When CaCu2Ga (R-3m, #166) is calculated with r2SCAN, the density of states at the Fermi level is 0.38 per eV per atom.
We ran r2SCAN on PdAg2S (Cmcm, #63) and found that its density of states at the Fermi level is 0.10 per eV per atom.
We ran r2SCAN on La2ScPt3Si4 (P-4m2, #115) and found that its density of states at the Fermi level is 0.40 per eV per atom.
We ran r2SCAN+U on Am5V2O12 (C2/m, #12) and found that its density of states at the Fermi level is 0.46 per eV per atom.
When YCo2Al3 (Imma) is calculated with r2SCAN, the density of states at the Fermi level is 0.51 per eV per atom.
When HfPd2Zn (I4/mmm, #139) is calculated with r2SCAN, the density of states at the Fermi level is 0.27 per eV per atom.
We ran r2SCAN on Y3NiZn3Ge2 (P-62m, #189) and found that its density of states at the Fermi level is 0.36 per eV per atom.
When ScZrCS (P-3m1, #164) is calculated with r2SCAN, the density of states at the Fermi level is 0.23 per eV per atom.
When V4CrFe (P4/mmm, #123) is calculated with r2SCAN, the density of states at the Fermi level is 0.68 per eV per atom.
When Ba2Sr2Pt3 (C2/m, #12) is calculated with r2SCAN, the density of states at the Fermi level is 0.38 per eV per atom.
When Au2AgGe (P4/mmm, #123) is calculated with r2SCAN, the density of states at the Fermi level is 0.29 per eV per atom.
When Ca2Pd4AgGa3 (P-4m2) is calculated with r2SCAN, the density of states at the Fermi level is 0.37 per eV per atom.
We ran r2SCAN+U+rVV10 on RbCu2NiCl8 (P-3) and found that its density of states at the Fermi level is 0.48 per eV per atom.
When MgAuZn2 (Cmcm) is calculated with r2SCAN, the density of states at the Fermi level is 0.30 per eV per atom.
When Mg2Cu2Ge (C2/c, #15) is calculated with r2SCAN, the density of states at the Fermi level is 0.25 per eV per atom.
We ran r2SCAN on La2Pd3PtZn4 (P-4m2, #115) and found that its density of states at the Fermi level is 0.48 per eV per atom.
When Mg4PtZn3 (P4/mmm, #123) is calculated with r2SCAN, the density of states at the Fermi level is 0.31 per eV per atom.
We ran r2SCAN on In6SnBi (P4/mmm, #123) and found that its density of states at the Fermi level is 0.47 per eV per atom.
We ran r2SCAN on Y2Ga (Pnma) and found that its density of states at the Fermi level is 0.68 per eV per atom.
We ran r2SCAN on HfPdAu4 (C2/m, #12) and found that its density of states at the Fermi level is 0.30 per eV per atom.
When Fe5Si (Cmmm) is calculated with r2SCAN, the density of states at the Fermi level is 0.56 per eV per atom.
We ran r2SCAN on Gd4IrIn (F-43m) and found that its density of states at the Fermi level is 0.72 per eV per atom.
We ran r2SCAN on Y4FeGa6Ge6 (Im-3m, #229) and found that its density of states at the Fermi level is 0.31 per eV per atom.
When TmPd2Si (Pnma, #62) is calculated with r2SCAN, the density of states at the Fermi level is 0.31 per eV per atom.
When NiRh2Ir (Pmmm, #47) is calculated with r2SCAN, the density of states at the Fermi level is 1.09 per eV per atom.
We ran r2SCAN on BaCaAu2Al2 (P-3m1, #164) and found that its density of states at the Fermi level is 0.66 per eV per atom.
When Ti6GaSb (Pm-3, #200) is calculated with r2SCAN, the density of states at the Fermi level is 0.97 per eV per atom.
When Ni2IrSn4 (C2/m, #12) is calculated with r2SCAN, the density of states at the Fermi level is 0.46 per eV per atom.
We ran r2SCAN on Zn13Al3 (Amm2, #38) and found that its density of states at the Fermi level is 0.27 per eV per atom.
When Zr20Sn13 (P2/m, #10) is calculated with r2SCAN, the density of states at the Fermi level is 0.53 per eV per atom.
When KAgAmTe3 (Cmcm) is calculated with r2SCAN+rVV10, the density of states at the Fermi level is 0.51 per eV per atom.
When Sr2Rh4Sn3As (P-4m2, #115) is calculated with r2SCAN, the density of states at the Fermi level is 0.47 per eV per atom.